shorted metal-ferroelectric-metal structure of Pca2_1 Hf0.5Zr0.5O2(001) with O-terminated IrO2(100) as top and bottom electrodes, 8 cation planes thick, ordered alloy, rutile IrO2 strained to fit the film, abrupt single-domain model, polarization counted from cubic fluorite, with 1/2 O removed for each outermost cation at its top interface
functional: r2SCAN+rVV10
remark: not checked against measurements; an electrode reconstructed
up-minus-down polarization difference in n-type SBH, averaged over both electrodes: 0.79 eV
[E(P↑) − E(P↓)]/A: 0.27 J m⁻²
bias V_TE on the top electrode for degenerate ±P states (linear approximation): -0.39 V

shorted PbTiO3-based FeCAP (P4mm phase, (001) orientation) with Pt(001) electrodes, 17 cation layers with PbO termination, fcc Pt coherently strained to the film in-plane, ideal abrupt interfaces, single domain, full Ba substitution of the outermost cation plane at the top interface
functional: PBEsol on r2SCAN+rVV10 geometries
remark: not checked against measurements; carriers spilled into the film in r2SCAN+rVV10, so barriers and fields reflect a pinned band edge, not the interface
up-minus-down polarization difference in n-type SBH, averaged over both electrodes: -0.60 eV

shorted PbZr0.5Ti0.5O3-based FeCAP (P4mm phase, (001) orientation) with Cu(001) electrodes, 16 cation planes thick, ending in (Zr,Ti)O2 below and PbO above, ordered alloy, fcc Cu strained to fit the film, single domain
functional: PBEsol on r2SCAN+rVV10 geometries
remark: not checked against measurements; an interface reacted; a band edge may be pinned at the Fermi level
up-minus-down polarization difference in n-type SBH, averaged over both electrodes: 0.47 eV

shorted MIM capacitor with a wurtzite Al0.67Sc0.33N(0001) dielectric and Mo(110) electrodes, 8 cation planes thick, ordered alloy with zigzag chains of the rarer cation, bcc Mo strained to fit the film, abrupt single-domain model, with Al in place of all the outermost cations at its top interface
functional: PBEsol on r2SCAN+rVV10 geometries
remark: not checked against measurements
up-minus-down polarization difference in n-type SBH, averaged over both electrodes: -0.07 eV
[E(P↑) − E(P↓)]/A: 0.03 J m⁻²

short-circuited CoSi2(001)/Hf0.5Zr0.5O2(001)/CoSi2(001) capacitor with a ferroelectric Pca2_1 film and Si-terminated electrodes, 8 cation planes thick, ordered alloy, fluorite-type CoSi2 strained to fit the film, abrupt single-domain model, polarization counted from cubic fluorite, with 1/2 O added and 1/2 H added for each outermost cation at its top interface
functional: LDA on r2SCAN+rVV10 geometries
remark: not checked against measurements; the electrode is strained by up to 5.1%; an electrode reconstructed; electrons in the film probably pin an interface's barrier
up-minus-down polarization difference in n-type SBH, averaged over both electrodes: -0.93 eV